formula & space group & case & measured & method & remark & result \\
\hline
ZrTiSi2 & Pmn21 & -4.5% biaxial strain in the (001) plane & - & DFT-PBE & - & density of states within about 0.2 eV of the Fermi energy 0.336 states/eV per atom; total energy per atom referenced to zero strain 72.44 meV atom⁻¹; direction-averaged in-plane stress σ$_{ip}$ (positive for tension) -16.70 GPa \\
SnReS$_{4}$ & P2/m & at p = 2 GPa & - & r²SCAN+rVV10 & doubtful: the average over energy may be far from the value at the Fermi level itself, and can even change the other way & density of states within about 0.2 eV of the Fermi energy 0.602 states/eV per atom \\
Hf$_{3}$ScN$_{4}$ & Pm$\bar{3}$m & in the Hf$_{3}$TiN$_{4}$ lattice & - & LAK & - & density of states within about 0.2 eV of the Fermi energy 0.237 states/eV per atom \\
V$_{2}$Nb & P$\bar{3}$m1 & - & - & DFT-PBEsol & - & density of states within about 0.2 eV of the Fermi energy 1.671 states/eV per atom \\
LaNbO$_{3}$ & Pm$\bar{3}$m & - & - & DFT-PBEsol & - & density of states within about 0.2 eV of the Fermi energy 0.463 states/eV per atom; modulus of rigidity (Hill average) 41.66 GPa; Young's modulus (Voigt–Reuss–Hill average) 117.0 GPa; elastic constant C$_{11}$ 371.7 GPa; elastic constant C$_{12}$ 119.0 GPa; elastic constant C$_{44}$ 15.31 GPa \\
FeCo$_{2}$NiB$_{4}$ & Pm & biaxially strained by +2% in the (010) plane, cell otherwise fixed & - & DFT (LDA) & doubtful & density of states within about 0.2 eV of the Fermi energy 0.286 states/eV per atom \\
RhAl & Pm$\bar{3}$m & in the NiAl lattice & - & DFT (LDA) & - & density of states within about 0.2 eV of the Fermi energy 0.192 states/eV per atom; ⟨v$_{F}$⟩ 6.957 10⁵ m/s; modulus of rigidity (Hill average) 161.6 GPa; Young's modulus (Voigt–Reuss–Hill average) 424.0 GPa; elastic constant C$_{11}$ 547.9 GPa; elastic constant C$_{12}$ 288.6 GPa \\
Sr$_{2}$CeWS$_{6}$ & P4/mmm & - & - & DFT-r2SCAN & doubtful & density of states within about 0.2 eV of the Fermi energy 0.458 states/eV per atom; largest local magnetic moment (spin contribution) 0.035 Bohr magnetons \\
Ti$_{2}$TaCu$_{3}$ & P3m1 & at p = 15 GPa & - & AM05 & - & density of states within about 0.2 eV of the Fermi energy 0.934 states/eV per atom \\
WRuIr$_{2}$ & Pmm2 & uniaxially strained by +1% along [001] & - & DFT-PBEsol & - & density of states within about 0.2 eV of the Fermi energy 0.576 states/eV per atom; ⟨v$_{F}$⟩ 5.065 10⁵ m/s; total energy per atom referenced to zero strain 2.160 meV atom⁻¹; axial stress under uniaxial loading (tensile positive) 5.362 GPa \\
CoPt & Pm-3m & - & CoPt (CuAuI type, P4/mmm): ordered moment = 1.6 μB (for Co, atomically ordered) & LAK & - & density of states within about 0.2 eV of the Fermi energy 0.728 states/eV per atom; ⟨v$_{F}$⟩ 5.026 10⁵ m/s; spin polarization P close to the Fermi level -73.16 %; largest local magnetic moment (spin contribution) 2.245 Bohr magnetons \\
Ru$_{2}$Ir$_{2}$Co & R3m & uniaxially strained by +1.5% along [0001] & - & DFT-PBEsol & - & density of states within about 0.2 eV of the Fermi energy 1.119 states/eV per atom; spin polarization P close to the Fermi level -9.66 %; largest local magnetic moment (spin contribution) 1.385 Bohr magnetons; total energy per atom referenced to zero strain 5.180 meV atom⁻¹; axial stress under uniaxial loading (tensile positive) 8.495 GPa \\
FeCo$_{2}$Te$_{4}$ & C2/m & at p = 10 GPa & - & revPBE & - & density of states within about 0.2 eV of the Fermi energy 0.649 states/eV per atom; spin polarization P close to the Fermi level -1.46 %; largest local magnetic moment (spin contribution) 0.553 Bohr magnetons \\
Co$_{3}$Au$_{3}$Al$_{2}$ & Fmmm & - & - & DFT-PBEsol & - & density of states within about 0.2 eV of the Fermi energy 0.879 states/eV per atom; spin polarization P close to the Fermi level -73.45 %; largest local magnetic moment (spin contribution) 1.212 Bohr magnetons \\
AlTiBi$_2$O$_6$ & P4/mmm, tetragonal & - & - & DFT-PBEsol & - & density of states within about 0.2 eV of the Fermi energy 0.329 states/eV per atom \\
ZnB2CSi & Pmn21 & - & - & DFT-r2SCAN & - & density of states within about 0.2 eV of the Fermi energy 0.095 states/eV per atom \\
TiMoN$_{2}$ & P$\bar{3}$m1 & in the HfMoN$_{2}$ lattice & - & WC & doubtful & density of states within about 0.2 eV of the Fermi energy 0.296 states/eV per atom \\
rutile IrO$_{2}$ & - & -1.5% equibiaxial strain in (001) & - & LAK & - & density of states within about 0.2 eV of the Fermi energy 0.459 states/eV per atom \\
β-V$_{2}$N & P$\bar{3}$1m & - & - & DFT (LDA) & - & density of states within about 0.2 eV of the Fermi energy 0.527 states/eV per atom \\
TaTiSi2 & Cmmm & on the lattice of HfTiSi2 & - & RPBE & doubtful & density of states within about 0.2 eV of the Fermi energy 0.579 states/eV per atom \\
PtTe2 & P-3m1 & - & - & DFT (LDA) & - & density of states within about 0.2 eV of the Fermi energy 0.414 states/eV per atom; ⟨v$_{F}$⟩ 6.083 10⁵ m/s \\
PtAuSnGe7 & P1 & - & - & RPBE+SOC & doubtful & density of states within about 0.2 eV of the Fermi energy 0.333 states/eV per atom \\
InBSb$_{2}$ & P$\bar{4}$m2 & - & - & DFT-PBE & - & density of states within about 0.2 eV of the Fermi energy 0.142 states/eV per atom \\
Mg3Ir & P63/mmc & +3% biaxial strain in the (0001) plane & - & DFT-r2SCAN & - & density of states within about 0.2 eV of the Fermi energy 0.344 states/eV per atom \\
LuPb$_{2}$VO$_{6}$ & P4/mmm & - & - & revTPSS & - & density of states within about 0.2 eV of the Fermi energy 0.148 states/eV per atom \\
TiBNP & P$\bar{6}$m2 & - & - & rev-vdW-DF2 & - & density of states within about 0.2 eV of the Fermi energy 0.267 states/eV per atom; ⟨v$_{F}$⟩ 5.479 10⁵ m/s \\
A15 Nb$_{3}$Ga & Pm$\bar{3}$n & - & - & BLYP & - & density of states within about 0.2 eV of the Fermi energy 1.611 states/eV per atom \\
W2Ni & Fm-3m & - & - & DFT-PBE & - & density of states within about 0.2 eV of the Fermi energy 1.255 states/eV per atom; ⟨v$_{F}$⟩ 3.811 10⁵ m/s \\
AlB2-type NbB$_{2}$ & P6/mmm & ε = +2% along [0001], all other strain components zero & - & rev-vdW-DF2 & - & density of states within about 0.2 eV of the Fermi energy 0.351 states/eV per atom; ⟨v$_{F}$⟩ 8.196 10⁵ m/s \\
Li2FeCuO4 & I-4m2 & - & - & DFT-PBEsol & - & density of states within about 0.2 eV of the Fermi energy 0.564 states/eV per atom; spin polarization P close to the Fermi level -27.40 %; largest local magnetic moment (spin contribution) 2.791 Bohr magnetons \\
AuTlTe$_{2}$ & I$\bar{4}$m2 & - & - & DFT-PBEsol & - & density of states within about 0.2 eV of the Fermi energy 0.500 states/eV per atom; ⟨v$_{F}$⟩ 6.576 10⁵ m/s \\
orthorhombic Ti2MoWCN & Imm2 & +1.5% isotropic strain within the (001) plane & - & LDA (VWN) & - & density of states within about 0.2 eV of the Fermi energy 0.878 states/eV per atom \\